At the DFT-r2SCAN level, PrCu4Al8 [I4/mmm] shows a highest phonon energy of 46 meV.